DFT results

DFT (r2SCAN) run on amorphous Ni68Si24Zr8 alloy (remark: a learned potential made the glass; the density missed its lab check) finished: mean coordination by solid-angle shells = 12.037, mean bond length by solid-angle shells = 2.539 Å
DFT (r2SCAN) run on amorphous Co50Ni22Nb14Si14 alloy (remark: a learned potential made the glass; the density missed its lab check) finished: mean coordination by solid-angle shells = 12.335, mean bond length by solid-angle shells = 2.566 Å
DFT (r2SCAN) run on a-Ni76Mo14N10 (remark: a learned potential made the glass; the density missed its lab check) finished: mean coordination by solid-angle shells = 11.427, mean bond length by solid-angle shells = 2.485 Å
DFT (r2SCAN) run on amorphous Co86Zr8B6 (remark: a learned potential made the glass; the density missed its lab check) finished: mean coordination by solid-angle shells = 12.315, mean bond length by solid-angle shells = 2.53 Å
DFT (r2SCAN) run on amorphous Ti58Ni36Y6 alloy (remark: a learned potential made the glass; the density missed its lab check) finished: mean coordination by solid-angle shells = 12.227, mean bond length by solid-angle shells = 2.791 Å
DFT (r2SCAN) run on amorphous Co76P16Y8 alloy (remark: a learned potential made the glass; the density missed its lab check) finished: mean coordination by solid-angle shells = 11.895, mean bond length by solid-angle shells = 2.571 Å
DFT (r2SCAN) run on amorphous W60Zr24B16 alloy (remark: a learned potential made the glass; the density missed its lab check) finished: mean coordination by solid-angle shells = 12.187, mean bond length by solid-angle shells = 2.866 Å
DFT (r2SCAN) run on amorphous Co39B23Fe21Zr17 alloy (remark: a learned potential made the glass; the density missed its lab check) finished: mean coordination by solid-angle shells = 11.720, mean bond length by solid-angle shells = 2.532 Å
DFT (r2SCAN) run on amorphous Fe67Y18B15 alloy (remark: a learned potential made the glass; the density missed its lab check) finished: mean coordination by solid-angle shells = 11.460, mean bond length by solid-angle shells = 2.671 Å
DFT (r2SCAN) run on amorphous Ca54B24Si15Zr7 (remark: a learned potential made the glass; the density missed its lab check) finished: mean coordination by solid-angle shells = 10.820, mean bond length by solid-angle shells = 3.238 Å
DFT (r2SCAN) run on amorphous Fe55B30Ta15 (remark: a learned potential made the glass; the density missed its lab check) finished: mean coordination by solid-angle shells = 11.960, mean bond length by solid-angle shells = 2.479 Å
DFT (r2SCAN) run on amorphous Fe69Co15Ta10Zr6 alloy (remark: a learned potential made the glass; the density missed its lab check) finished: mean coordination by solid-angle shells = 12.680, mean bond length by solid-angle shells = 2.653 Å
DFT (r2SCAN) run on amorphous Fe69Zr13Ni11B7 (remark: a learned potential made the glass; the density missed its lab check) finished: mean coordination by solid-angle shells = 12.300, mean bond length by solid-angle shells = 2.618 Å
DFT (r2SCAN) run on amorphous Co70Hf15Si15 alloy (remark: a learned potential made the glass; the density missed its lab check) finished: mean coordination by solid-angle shells = 12.285, mean bond length by solid-angle shells = 2.596 Å
DFT (r2SCAN) run on amorphous Fe77B12Ta6Hf5 alloy (remark: a learned potential made the glass; the density missed its lab check) finished: mean coordination by solid-angle shells = 12.385, mean bond length by solid-angle shells = 2.575 Å
DFT (r2SCAN) run on amorphous Co67Hf19Ni9Al5 alloy (remark: a learned potential made the glass; the density missed its lab check) finished: mean coordination by solid-angle shells = 12.190, mean bond length by solid-angle shells = 2.623 Å